Calculated properties

| Formula | Space group | Case | Functional | Result |
|---|---|---|---|---|
| thulium vanadate (110) surface | I4₁/amd, tetragonal | 5.0-Å-thick slab | DFT-PBEsol | surface energy 0.76 J/m² |
| Al₂In₂SbTe₃ | Imm2, orthorhombic | - | PET-MAD-S 1.6 (machine-learned potential) | bulk modulus 50 GPa |
| Ag₆BaGa₈Pd₂Sr₃ | Fmm2, orthorhombic | - | PET-MAD-S 1.6 (machine-learned potential) | elastic Debye temperature 210.4 K |
| AlCrFeHf | F4̄3m, cubic | - | MACE-MPA-0 (machine-learned potential) | bulk modulus 137 GPa |